First-principles data

ZrRh3Ge2 (Pmc21) by r2SCAN -> formation energy -0.7 eV atom⁻¹
orthorhombic Ba2TmGaSe5 (Cmc2_1, orthorhombic) by r²SCAN+rVV10 -> formation energy -1.9 eV atom⁻¹
hexagonal Hf5NiAl3 (P6_3/mcm, hexagonal) by r2SCAN -> formation energy -0.3 eV atom⁻¹
cryolite-type Na3ScCl6 by r²SCAN+rVV10 -> formation energy -2.3 eV atom⁻¹